When the reaction Ru(dmbd)(CO)3 → C9H9O3Ru* + H* (by C-H scission; Ru(dmbd)(CO)3 = tricarbonyl(2,3-dimethylbutadiene)ruthenium) at a full inhibitor layer of butanal (bound by butanal → C4H7O* + ½ H2; 3.8 per nm²) on bare Ru(0001) (1.57 nm² cell) is calculated with r2SCAN+rVV10 (remark: an unconfirmed saddle; the inhibitors move aside, over an unknown barrier), the length of the reacting C–H bond in the transition-state structure is 2.01 Å, the length of the reacting H–Ru bond in the transition-state structure is 1.83 Å and the length of the reacting C–Ru bond in the transition-state structure is 3.16 Å.